Calculated properties

(0001)-oriented dhcp Au surface, t_film = 16.8 Å; PBEsol; workfunction 5.3 eV [experiment: Au (fcc, Fm-3m): work function 5.22 eV (293 K, photoelectric)]
monoclinic Ni7Co2Fe2Mn (space group P2/m); MACE-MPA-0 (machine-learned potential); compression modulus 193 GPa
(0001)-oriented rhombohedral Ni3S2 surface, t_film = 7.0 Å; PBEsol; E_surf 1.5 J/m²
trigonal Pd2Si (space group P31m), neutral palladium-on-silicon antisite defect (site 1 of 2), supercell of 27 atoms; PBEsol; average outward displacement of the defect's nearest neighbors 0.148 Å; maximum change in position of a host atom 0.768 Å
(100)-oriented C54 TiGe2 surface, t_film = 6.2 Å; PBEsol (remark: doubtful: it includes the strain energy of another functional's geometry); E_surf 1.8 J/m²
(11-20)-oriented wurtzite ZnS surface (space group P6_3mc), t_film = 7.7 Å; HSE06@PBE; calculated min. direct gap 3.764 eV [experiment: bulk ZnS (2H, P63mc): band gap 3.91 eV (2 K, gap at Gamma)]
orthorhombic NiGe (space group Pnma), (100) surface, 5.4 Å film; LDA; mean density of states in a window of roughly ±0.2 eV centred on E_F 0.661 states/eV per atom
(110)-oriented chalcopyrite InCuSe2 surface (space group I-42d), t_film = 6.2 Å; PW91; electron affinity χ 4.3 eV [experiment: InCuSe2 (chalcopyrite, I-42d): electron affinity 4.6 eV (p-type)]
monoclinic Ge2SiN4 (space group P2_1/m); PBE0; calculated energy band gap 5.0 eV
rhombohedral In2TeSe (space group R3m), nanosheet, 3-layer; PBE+D4; calculated min. direct gap 0.609 eV
(001)-oriented δ′-Ti2N surface, t_film = 6.6 Å; PET-OMat-S (machine-learned potential); E_surf 1.8 J/m²
Pt2GeCO2 (space group Pc); PBE (remark: doubtful); directionally averaged hole effective mass (harmonic mean) 0.637 mₑ